* amorphous In-Zn-O with In:Zn = 1:2, O atom (bonded to 3 In and 1 Zn; 3.52 Å from the defect) at interstitial H (charge +1; as a hydroxyl; nearest metals Zn at 2.3 Å, In at 2.5 Å, In at 2.6 Å, In at 2.8 Å and In at 2.9 Å): LAK on r2SCAN geometries (remark: such values missed their lab check; a learned potential made the glass; the sign means little, as η is near 1) ¹⁷O QCC (C_Q) 1.78 MHz
* non-crystalline In–Ga–Zn oxide with [In]:[Ga]:[Zn] = 3:1:1, O atom (bonded to 2 In and 1 Zn; to 2 In and 2 Zn without the defect; 2.29 Å from the defect) at interstitial H (charge +1; as a hydroxyl; nearest metals Zn at 2.3 Å, Zn at 2.5 Å, In at 2.6 Å, In at 2.8 Å and In at 2.8 Å): r2SCAN meta-GGA (remark: such values missed their lab check; a learned potential made the glass; includes a lasting rearrangement of the glass) ¹⁷O QCC (C_Q) -4.87 MHz, quadrupolar asymmetry 0.88
* amorphous Ga-Zn oxide (Ga:Zn = 2:1), O atom (bonded to 3 Ga; 2.95 Å from the defect) at interstitial H (charge -1; as H on metal; nearest metals Ga at 1.5 Å, Zn at 2.4 Å, Ga at 2.5 Å, Ga at 2.9 Å and Ga at 3.3 Å): HSE06 on r2SCAN geometries (remark: such values missed their lab check; a learned potential made the glass; usually not the lowest form at this charge) ¹⁷O QCC (C_Q) 4.49 MHz
* amorphous In-Zn-O with In:Zn = 1:3, O atom (bonded to 2 In and 3 Zn; 3.71 Å from the defect) at an O vacancy (charge +2; the missing O was bonded to 1 In and 3 Zn; nearest metals Zn at 2.2 Å, Zn at 2.4 Å, Zn at 2.4 Å, In at 2.6 Å and Zn at 3.1 Å): r2SCAN meta-GGA (remark: such values missed their lab check; a learned potential made the glass) ¹⁷O QCC (C_Q) -1.33 MHz, quadrupolar asymmetry 0.15
* amorphous Ga2O3, O atom (bonded to 3 Ga; 2.69 Å from the defect) at an O vacancy holding two H (charge 0; as two H on metals; the missing O was bonded to 3 Ga; nearest metals Ga at 1.6 Å, Ga at 2.0 Å, Ga at 2.1 Å, Ga at 3.0 Å and Ga at 3.6 Å): HSE06 on r2SCAN geometries (remark: such values missed their lab check; a learned potential made the glass) ¹⁷O QCC (C_Q) 4.90 MHz
* amorphous In-Ga-Zn oxide (In:Ga:Zn = 2:1:3), O atom (bonded to 1 In and 3 Zn; to 4 Zn without the defect; 3.55 Å from the defect) at an O vacancy (charge +2; the missing O was bonded to 1 Ga and 2 Zn; nearest metals Zn at 2.0 Å, Ga at 2.4 Å, Zn at 2.7 Å, Zn at 2.8 Å and Ga at 3.3 Å): HSE06 on r2SCAN geometries (remark: such values missed their lab check; a learned potential made the glass; includes a lasting rearrangement of the glass) ¹⁷O QCC (C_Q) 3.30 MHz
* amorphous In-Ga-Zn oxide (In:Ga:Zn = 3:2:1), O atom (bonded to 3 In; 3.84 Å from the defect) at interstitial H (charge -1; as a hydroxyl; nearest metals Ga at 2.3 Å, In at 2.3 Å, In at 2.6 Å, In at 2.9 Å and Ga at 2.9 Å): LAK on r2SCAN geometries (remark: such values missed their lab check; a learned potential made the glass; it may ionize in a larger cell; metals trap two of the electrons, and in HSE06 such forms are almost never as stable as charge +1) ¹⁷O QCC (C_Q) 1.80 MHz
* amorphous Ga-Zn-O with Ga:Zn = 1:1, O atom (bonded to 1 Ga and 3 Zn at 1.86 to 2.11 Å), defect-free, quenched sample 6: LAK on r2SCAN geometries (remark: such values missed their lab check; a learned potential made the glass) ¹⁷O QCC (C_Q) -2.69 MHz
* amorphous Ga-Zn oxide (Ga:Zn = 5:1), O atom (bonded to 3 Ga at 1.85 to 1.89 Å) (the 2nd highest in coupling of 4 such), defect-free, quenched sample 8: LAK on r2SCAN geometries (remark: such values missed their lab check; a learned potential made the glass) ¹⁷O QCC (C_Q) 5.35 MHz
* amorphous In-Zn oxide (In:Zn = 2:1), O atom (bonded to 2 In and 2 Zn at 2.00 to 2.19 Å), defect-free, quenched sample 4: LAK on r2SCAN geometries (remark: such values missed their lab check; a learned potential made the glass; the sign means little, as η is near 1) ¹⁷O QCC (C_Q) -2.25 MHz
* amorphous In-Ga-O with In:Ga = 1:5, O atom (bonded to 1 In and 2 Ga; 3.69 Å from the defect) at interstitial H (charge -1; as a hydroxyl; nearest metals Ga at 2.5 Å, Ga at 2.5 Å, Ga at 2.6 Å, Ga at 2.6 Å and Ga at 2.9 Å): LAK on r2SCAN geometries (remark: such values missed their lab check; a learned potential made the glass; metals trap two of the electrons, and in HSE06 such forms are almost never as stable as charge +1; includes a lasting rearrangement of the glass) ¹⁷O QCC (C_Q) 5.23 MHz
* non-crystalline In–Ga–Zn oxide with [In]:[Ga]:[Zn] = 10:1:1, O atom (bonded to 3 In; 3.74 Å from the defect) at interstitial H (charge +1; as a hydroxyl; nearest metals Zn at 2.5 Å, In at 2.8 Å, In at 2.9 Å, In at 3.0 Å and In at 3.0 Å): LAK on r2SCAN geometries (remark: such values missed their lab check; a learned potential made the glass; the structure isn't a minimum in HSE06; includes a lasting rearrangement of the glass) ¹⁷O QCC (C_Q) 5.24 MHz
* non-crystalline In–Ga–Zn oxide with [In]:[Ga]:[Zn] = 1:1:2, O atom (bonded to 1 Ga and 2 Zn; 2.69 Å from the defect) at an O vacancy holding one H (charge -1; as H on metal; the missing O was bonded to 1 In, 1 Ga and 2 Zn; nearest metals In at 1.6 Å, Ga at 1.6 Å, Zn at 2.5 Å, Ga at 2.9 Å and Zn at 2.9 Å): r2SCAN meta-GGA (remark: such values missed their lab check; a learned potential made the glass; metals trap two of the electrons, and in HSE06 such forms are almost never as stable as charge +1) ¹⁷O QCC (C_Q) -3.31 MHz, quadrupolar asymmetry 0.75
* amorphous Ga-Zn-O with Ga:Zn = 1:5, O atom (bonded to 1 Ga and 3 Zn; 3.38 Å from the defect) at an O vacancy (charge 0; the missing O was bonded to 1 Ga and 3 Zn; nearest metals Ga at 1.5 Å, Zn at 1.6 Å, Zn at 2.7 Å, Zn at 2.8 Å and Zn at 3.1 Å): HSE06 on r2SCAN geometries (remark: such values missed their lab check; a learned potential made the glass; the sign means little, as η is near 1) ¹⁷O QCC (C_Q) 4.31 MHz
* low-density amorphous structure of InGaZnO4 at 5.24 grams per cubic centimetre, O atom (bonded to 1 Ga and 2 Zn; 2.98 Å from the defect) at an O vacancy (charge 0; the missing O was bonded to 2 Ga and 1 Zn; nearest metals Ga at 1.3 Å, Ga at 1.5 Å, Zn at 3.1 Å, Ga at 3.9 Å and In at 3.9 Å): LAK on r2SCAN geometries (remark: such values missed their lab check; a learned potential made the glass) ¹⁷O QCC (C_Q) 4.33 MHz
* non-crystalline In–Ga–Zn oxide with [In]:[Ga]:[Zn] = 1:3:6, O atom (bonded to 2 In and 2 Zn at 1.90 to 2.33 Å), defect-free, quenched sample 8: LAK on r2SCAN geometries (remark: such values missed their lab check; a learned potential made the glass) ¹⁷O QCC (C_Q) -2.76 MHz
* non-crystalline In–Ga–Zn oxide with [In]:[Ga]:[Zn] = 1:1:4, O atom (bonded to 1 Ga and 3 Zn; 2.96 Å from the defect) at an O vacancy holding one H (charge +1; as H on metal; the missing O was bonded to 2 Ga and 2 Zn; nearest metals Ga at 1.8 Å, Ga at 1.9 Å, Zn at 2.5 Å, Zn at 2.7 Å and Zn at 3.3 Å): LAK on r2SCAN geometries (remark: such values missed their lab check; a learned potential made the glass; includes a lasting rearrangement of the glass) ¹⁷O QCC (C_Q) -2.76 MHz
* amorphous In-Ga-O with In:Ga = 2:1, O atom (bonded to 2 In and 1 Ga; 3.06 Å from the defect) at an O vacancy holding one H (charge +1; as H on metal; the missing O was bonded to 4 In; nearest metals In at 2.2 Å, In at 2.2 Å, In at 2.5 Å, In at 2.6 Å and Ga at 3.6 Å): LAK on r2SCAN geometries (remark: such values missed their lab check; a learned potential made the glass; the sign means little, as η is near 1) ¹⁷O QCC (C_Q) -3.70 MHz
* amorphous In-Ga-O with In:Ga = 1:2, O atom (bonded to 2 In and 2 Ga at 1.88 to 2.36 Å), defect-free, quenched sample 6: r2SCAN with semicore states (remark: such values missed their lab check; a learned potential made the glass) ¹⁷O QCC (C_Q) -2.51 MHz
* non-crystalline In–Ga–Zn oxide with [In]:[Ga]:[Zn] = 1:4:1, O atom (bonded to 3 Ga; 3.82 Å from the defect) (the lower in coupling of 2 such) at an O vacancy holding two H (charge 0; as two H on metals; the missing O was bonded to 2 Ga and 1 Zn; nearest metals Ga at 1.8 Å, Ga at 2.4 Å, Zn at 2.6 Å, Ga at 3.0 Å and Ga at 3.6 Å): LAK on r2SCAN geometries (remark: such values missed their lab check; a learned potential made the glass; includes a lasting rearrangement of the glass) ¹⁷O QCC (C_Q) 5.20 MHz
* amorphous In-Ga-Zn oxide (In:Ga:Zn = 1:2:1), O atom (bonded to 1 In, 2 Ga and 1 Zn at 1.89 to 2.16 Å), defect-free, quenched sample 7: LAK on r2SCAN geometries (remark: such values missed their lab check; a learned potential made the glass) ¹⁷O QCC (C_Q) 2.11 MHz
* non-crystalline In–Ga–Zn oxide with [In]:[Ga]:[Zn] = 2:1:1, O atom (bonded to 3 In and 1 Ga; 2.77 Å from the defect) at an O vacancy (charge 0; the missing O was bonded to 3 In and 1 Zn; nearest metals In at 1.8 Å, Zn at 2.1 Å, In at 2.3 Å, In at 2.3 Å and Ga at 3.3 Å): r2SCAN meta-GGA (remark: such values missed their lab check; a learned potential made the glass) ¹⁷O QCC (C_Q) -2.97 MHz, quadrupolar asymmetry 0.73
* non-crystalline In–Ga–Zn oxide with [In]:[Ga]:[Zn] = 2:3:1, O atom (bonded to 1 Ga and 3 Zn; 3.35 Å from the defect) at an O vacancy (charge 0; the missing O was bonded to 2 Ga and 1 Zn; nearest metals Ga at 1.6 Å, Ga at 1.7 Å, Zn at 2.7 Å, Ga at 3.4 Å and Zn at 3.5 Å): LAK on r2SCAN geometries (remark: such values missed their lab check; a learned potential made the glass; the sign means little, as η is near 1) ¹⁷O QCC (C_Q) -2.30 MHz
* glassy In2O3, O atom (of a hydroxyl; neighbours In at 2.35 Å (which has 7 O), In at 2.43 Å (5 O), In at 2.46 Å (5 O); H at 0.969 Å; 0.97 Å from the defect) at interstitial H (charge -1; as a hydroxyl; nearest metals In at 2.6 Å, In at 2.7 Å, In at 2.8 Å, In at 2.8 Å and In at 2.9 Å): LAK on r2SCAN geometries (remark: such values missed their lab check; a learned potential made the glass; metals trap two of the electrons, and in HSE06 such forms are almost never as stable as charge +1; includes a lasting rearrangement of the glass) ¹⁷O QCC (C_Q) -7.19 MHz, quadrupolar asymmetry 0.23
* amorphous In-Ga-O with In:Ga = 3:1, O atom (bonded to 3 In and 1 Ga; 3.88 Å from the defect) at interstitial H (charge -1; as a hydroxyl; nearest metals Ga at 2.4 Å, In at 2.4 Å, In at 2.5 Å, In at 2.7 Å and In at 3.5 Å): LAK on r2SCAN geometries (remark: such values missed their lab check; a learned potential made the glass; metals trap two of the electrons, and in HSE06 such forms are almost never as stable as charge +1; includes a lasting rearrangement of the glass) ¹⁷O QCC (C_Q) -2.64 MHz
* amorphous In-Ga-O with In:Ga = 1:1, O atom (bonded to 3 In and 1 Ga; to 2 In and 2 Ga without the defect; 4.00 Å from the defect) at an O vacancy with one H 3.2 Å away (charge -1; as H on metal; the missing O was bonded to 1 In and 2 Ga; the metals nearest to the vacant site are In at 1.7 Å, Ga at 1.7 Å, Ga at 2.2 Å, Ga at 2.6 Å and Ga at 3.5 Å): LAK on r2SCAN geometries (remark: such values missed their lab check; a learned potential made the glass; metals trap two of the electrons, and in HSE06 such forms are almost never as stable as charge +1; includes a lasting rearrangement of the glass) ¹⁷O QCC (C_Q) 1.89 MHz
* amorphous In-Ga-Zn oxide (In:Ga:Zn = 4:1:1), O atom (bonded to 3 In and 1 Zn; 3.10 Å from the defect) at an O vacancy (charge 0; the missing O was bonded to 4 In; nearest metals In at 1.8 Å, In at 2.1 Å, In at 2.2 Å, In at 2.8 Å and In at 3.5 Å): r2SCAN meta-GGA (remark: such values missed their lab check; a learned potential made the glass; includes a lasting rearrangement of the glass) ¹⁷O QCC (C_Q) -2.68 MHz, quadrupolar asymmetry 0.20
* non-crystalline In–Ga–Zn oxide with [In]:[Ga]:[Zn] = 1:3:2, O atom (bonded to 2 In and 2 Zn; 3.47 Å from the defect) at an O vacancy (charge 0; the missing O was bonded to 1 In, 1 Ga and 2 Zn; nearest metals In at 1.5 Å, Zn at 1.8 Å, Ga at 2.0 Å, Zn at 2.5 Å and Ga at 3.6 Å): HSE06 on r2SCAN geometries (remark: such values missed their lab check; a learned potential made the glass) ¹⁷O QCC (C_Q) 2.06 MHz
* amorphous In-Zn-O with In:Zn = 5:1, O atom (bonded to 4 In at 2.13 to 2.23 Å), defect-free, quenched sample 5: r2SCAN with semicore states (remark: such values missed their lab check; a learned potential made the glass) ¹⁷O QCC (C_Q) 2.06 MHz
* amorphous In-Ga-Zn oxide (In:Ga:Zn = 2:1:2), O atom (bonded to 2 In and 1 Zn; to 2 In and 2 Zn without the defect; 3.98 Å from the defect) at interstitial H (charge -1; as a hydroxyl; nearest metals Zn at 2.3 Å, Zn at 2.4 Å, In at 2.4 Å, Zn at 2.5 Å and Ga at 3.3 Å): LAK on r2SCAN geometries (remark: such values missed their lab check; a learned potential made the glass; it may ionize in a larger cell; metals trap two of the electrons, and in HSE06 such forms are almost never as stable as charge +1) ¹⁷O QCC (C_Q) 3.73 MHz
* amorphous Ga-Zn oxide (Ga:Zn = 1:2), O atom (bonded to 1 Ga and 2 Zn; 3.31 Å from the defect) at an O vacancy holding one H (charge +1; as H on metal; the missing O was bonded to 1 Ga and 2 Zn; nearest metals Ga at 1.8 Å, Zn at 1.9 Å, Zn at 2.6 Å, Zn at 3.4 Å and Ga at 3.4 Å): HSE06 on r2SCAN geometries (remark: such values missed their lab check; a learned potential made the glass) ¹⁷O QCC (C_Q) 5.09 MHz